r2SCAN meta-GGA run on quartz (SiO2) [P3_221, #154], P replacing O, charge -1, C1 symmetry, atom: the defect's P, with 2 Si as neighbours finished: Si–P–Si bond angle = 106 degrees